| formula | case | method | remark | ⁹¹Zr nuclear quadrupole coupling constant (NQCC) [MHz] |
|---|---|---|---|---|
| baddeleyite (zirconium oxide) | O–Hf complex (O_i–Hf_Zr), charge +1, spin 1/2, about C1 symmetry, nucleus: Zr with 8 O at 2.10 to 2.30 Å, 2.19 Å from the atom with the most spin | r2SCAN on HSE06 geometries | this charge is never the stable one; the sign means little, as η is near 1 | 32.9 |